Calculated properties

crystal, symmetry, case, theory, remark, result
substitutional phosphorus on an titanium site in a-Ti38B25N37, -, "mean across local environments, one per site", DFT-r2SCAN, not checked against measurements; a learned potential made the glass, "formation energy of the substitutional atom, bulk P and Ti references 3.68 eV"
bare InP(110), -, "F atom (bonded to In of the surface; one of 2 alike) of reacted SF6 (split into F3S (with no bond to the surface), 2 × F (on In) and F (on P)), coverage 0.68 per nm²", PBEsol ΔSCF on r2SCAN+rVV10 geometries, "its lab check passed, but had no case like this; other products may be lower", binding energy E_b of the fluorine 1s level with respect to the vacuum level of the surface without adsorbates (calibrated to one measured line) 688.96 eV
"In-Ga-Zn oxide (amorphous, 5:1:6 metal atomic ratio)", -, "Zn atom (bonded to 5 O at 1.94 to 2.33 Å), pristine, quenched model 5", LAK on r2SCAN geometries, such values missed their lab check; a learned potential made the glass, ⁶⁷Zn quadrupolar coupling constant C_Q -23.4 MHz
C, #227, "Al–N defect pair (Al_{C}–N_{C}), charge -1, spin 1/2, about Cs symmetry, nucleus: C with 4 C at 1.53 to 1.55 Å, 2.35 Å from the atom with the most spin, mean of 2 alike", r2SCAN on HSE06 geometries, in a test radical the isotropic part was over 25% off the all-electron value, ¹³C Fermi contact term a 42.4 MHz; anisotropic ¹³C HFC A_aniso (A∥ = A_iso + 2A_aniso) 3.04 MHz
amorphous Al2O3 with 7.2 F per nm², -, "Cl atom (bonded to Al of the surface) of reacted SiHCl3 (split into Cl2HSi (on O) and Cl (on Al)), coverage 0.90 per nm²", HSE06 ΔSCF on r2SCAN+rVV10 geometries, "its lab check passed, but had no case like this; one small patch, and a learned potential made the glass; the surface is metastable, as it has a lower form; other products may be lower", binding energy E_b of the chlorine 2p3/2 level with respect to the vacuum level of the surface without adsorbates (calibrated to one measured line) 204.72 eV
hydrogen interstitial (H_i) in amorphous In-Zn oxide with In:Zn = 1:3, -, independent structural model 7 with 153 atoms, HSE06 + transition-state theory with r2SCAN prefactors, "a learned potential made the glass; the activation energy is too high, to judge by measurements", "log D_0 (base 10, D_0 in cm²/s) from the Arrhenius relation D = D_0 exp(-E_a/kT), q = +1, 100 to 400 °C -0.8"
"In-Ga-Zn oxide (amorphous, 1:4:1 metal atomic ratio)", -, "O atom (bonded to 2 In and 1 Ga; to 1 In, 1 Ga and 1 Zn without the defect; 1.93 Å from the defect) at an O vacancy (charge +2; the missing O was bonded to 1 In and 2 Ga; nearest metals In at 1.8 Å, Ga at 2.2 Å, Ga at 2.5 Å, In at 3.2 Å and Ga at 3.5 Å)", LAK on r2SCAN geometries, such values missed their lab check; a learned potential made the glass; includes a lasting rearrangement of the glass, NQCC C_Q for ¹⁷O 6.53 MHz
ZnO, -, "Na–S defect pair (Na_{Zn}–S_{O}), charge 0, spin 1/2, about C3v symmetry, nucleus: Na with 4 O at 2.13 to 2.54 Å and 1 S at 2.60 Å, part of the defect, 2.6 Å from the atom with the most spin", r2SCAN on HSE06 geometries, this charge is never the stable one, C_Q(²³Na) 6.11 MHz; spin-up minus spin-down electron count in the atom's Voronoi cell 0.015 electrons
GaAs, -, "Cu–N defect pair (Cu_{Ga}–N_{As}), ground-state structure at each charge state q", DFT-HSE06, -, "hydrostatic strain-induced shift in formation energy for charge state q = -1 at ΔV/V = -1.5%, with E_F at the valence band maximum -236 meV; hydrostatic strain-induced shift in formation energy for charge state q = -1 at ΔV/V = +1.5%, with E_F at the valence band maximum 222 meV; strain-induced change in formation energy of the defect in charge state -1 with the Fermi level at the valence band maximum, most favourable orientation, (001) biaxial strain of -2% -527 meV; strain-induced change in formation energy of the defect in charge state -1 with the Fermi level at the valence band maximum, most favourable orientation, (001) biaxial strain of +2% 128 meV; change in defect formation energy at -1% strain under uniaxial stress along [110] for charge state -1, most favorable orientation, Fermi level at the VBM -204 meV; change in defect formation energy at +1% strain under uniaxial stress along [110] for charge state -1, most favorable orientation, Fermi level at the VBM 24 meV"
4H-SiC, -, "F–Mg defect pair (F_{C}–Mg_{Si}), 4H, q = -1, Cs symmetry", RPBE at r2SCAN's lattice, -, fluorine–silicon bond distance in the defect center 1.663 Å
interstitial F in the subsurface of Co/Si-terminated CoSi2(110), -, "least strongly bound atom of the F adlayer (9.9 nm⁻², 8 per cell), lowest-energy site at a depth of 2.15 to 4.3 Å, other adatoms remaining on the surface", r2SCAN+rVV10 on rescaled rev-vdW-DF2 geometries, "the same calculation in rev-vdW-DF2 missed its lab check on pure metals; the layer reconstructs the surface, and other reconstructions may be lower; a host atom moved far off its site; reference state: metastable, as a structure with a displaced host atom lies lower", E_rel with respect to F_ads 3.05 eV
aqueous cleavage of the Si-B bond of SiF3-BH3⁻ (a cluster model of boron-doped silicon) by HF, -, "associative pathway, 3 additional explicit waters, etchant concentration 1 mol/L", DLPNO-CCSD(T)/CBS//B3LYP-D4 plus ωB97M-V/SMD solvation, "this method missed its lab check; in ωB97M-V/SMD it lies below a neighboring minimum, so is no barrier from that side", "Gibbs energy of activation for TS1 measured from the separated reactants (Si-F formation and H transfer, 25 °C) 85.3 kJ/mol"
ordered In0.25Al0.75P, #215, "W at the Al position, ordered alloy", DD-RSH-CAM, -, lowest stable charge state -1 e
"In-Ga-Zn oxide (amorphous, 4:1:1 metal atomic ratio)", -, "In atom (bonded to 5 O; 2.81 Å from the defect) at interstitial H (charge +1; as a hydroxyl; nearest metals Ga at 2.7 Å, In at 2.7 Å, In at 2.8 Å, In at 2.9 Å and In at 3.0 Å)", DFT-r2SCAN, "not checked against measurements; a learned potential made the glass; includes a lasting rearrangement of the glass; without the cell's charged background, about 0.2 eV higher per unit of positive charge; with the core hole its sign may differ", "initial-state ΔBE(In 1s) vs. the In mean in the defect-free film 0.21 eV; In 1s binding energy shift in the initial-state approximation, relative to the same atom without the defect -0.22 eV"
"In-Ga-Zn oxide (amorphous, 3:2:1 metal atomic ratio)", -, "O atom (bonded to 2 In and 2 Ga; 2.61 Å from the defect) at an O vacancy holding one H (charge -1; as H on metal; the missing O was bonded to 2 In and 1 Ga; nearest metals Ga at 1.7 Å, In at 1.8 Å, In at 2.2 Å, Ga at 3.1 Å and Ga at 3.4 Å)", HSE06 on r2SCAN geometries, "such values missed their lab check; a learned potential made the glass; it may ionize in a larger cell; metals trap two of the electrons, and in HSE06 such forms are almost never as stable as charge +1", NQCC C_Q for ¹⁷O -1.69 MHz
the reactant complex of the gas-phase oxidative addition Ru(CH2CHCH2)2 + SiH2Cl2 → Ru(CH2CHCH2)2(SiH2Cl)Cl, -, singlet, PW6B95-D3(BJ)//ωB97X-D3(BJ), not checked against measurements, "H_rel (298 K, separated reactants as zero) -161.3 kJ/mol"
a-InGaO (In:Ga = 1:5), -, "Ga atom (bonded to 4 O; 3.91 Å from the defect) (the higher in coupling of 2 such) at an O vacancy (charge +2; the missing O was bonded to 3 Ga; nearest metals Ga at 1.9 Å, Ga at 1.9 Å, Ga at 2.0 Å, Ga at 3.5 Å and Ga at 3.6 Å)", DFT-r2SCAN, "such values missed their lab check; a learned potential made the glass; the sign means little, as η is near 1", nuclear quadrupole coupling constant C_Q of ⁷¹Ga -13.8 MHz; η_Q 0.95
α-cristobalite SiO2(101) with 4.9 NH2 per nm², -, "etch step (*O)3Si(OH) + H2O(g) + H2O(g) → (*O)2Si(OH)2 + *OH + H2O(g) (H2O breaking the Si-O back bond, with a second H2O as the proton's relay), cell area 1.63 nm²", r2SCAN+rVV10, "this method missed its lab check on barriers; a lower path may exist; the surface is metastable, as it has a lower form", E_act (adsorbed reactants → TS) 1.63 eV; transition state energy E_TS referenced to the free reactants 0.39 eV; E(TS) − E(adsorbed products) 0.37 eV
bare Ir(111), -, "gain peak (mostly the symmetric C-H stretch of CH3 bonded to Ga) in the infrared difference spectrum (after less before, reacting groups only, field normal to the surface, 20 cm-1 line width) of the step GaMe3 → GaMe2* + Me*, 1.0 nm² cell", r2SCAN+rVV10, not checked against measurements; the product may have lower forms, IR intensity gained per cell (single-line equivalent at equal height) 9.0 km/mol
elementary step *CH3C(CH2)NCHCH → *CH2C(CH2)NCHCH + *H on the Ni/Si-terminated (010) facet of NiSi in the cell setting with b < a < c, -, -, RPBE//rev-vdW-DF2, -, transition-state energy relative to the adsorbed reactant 0.97 eV
a-InZnO (In:Zn = 5:1), -, "In atom (bonded to 5 O; 3.89 Å from the defect) at an O vacancy (charge 0; the missing O was bonded to 3 In; nearest metals In at 1.7 Å, In at 1.8 Å, In at 2.1 Å, In at 3.5 Å and In at 3.8 Å)", DFT-r2SCAN, "such values missed their lab check, which had only other elements; a learned potential made the glass; it may ionize in a larger cell", ¹¹⁵In C_Q 160 MHz; η_Q 0.80
"H-passivated InN(0001), except at the reaction site", -, "reaction H2(g) + Cl* → H* + HCl(g) (exchange with a surface group; the molecule's H atom bonds to the surface group's Cl atom, and the rest of the molecule stays on the surface) at a surface In atom, H adatoms at 0.75 per surface atom, one of them on an adjacent In, 1.30 nm² cell", r2SCAN+rVV10, -, zero-point energy correction to the adsorption energy before reaction 0.07 eV; ΔZPE of reaction (separated reactants → separated products) 0.04 eV
"SiO2 on InGaZnO4 (both amorphous, model 2)", -, added F atom (bonded to 1 Si at 1.61 Å; 2.1 Å into the amorphous SiO2 from the interface) at an O vacancy with added 2 F (charge 0; 1.8 Å into the amorphous SiO2 from the interface) in a stack, DFT-HSE06, one small model of the interface, ground-state intrinsic atomic orbital (IAO) charge on the fluorine atom -0.53 e
"hydroxylated anatase TiO2(001), with 4.7 terminal OH per nm²", -, "surface Ti atom (bonded to 5 O, and to O of the adsorbate; 1.6 Å below the adsorbate-free surface's top heavy atom) beside intact adsorbed EtOH, coverage 0.78 per nm²", PBEsol ΔSCF on r2SCAN+rVV10 geometries, "the real surface's full reconstruction is left out; its calibration, in a metal, may not carry over; less sure for a transition metal in a compound", binding energy E_b of the titanium 2p3/2 level with respect to the vacuum level of the surface without adsorbates (calibrated to one measured line) 463.09 eV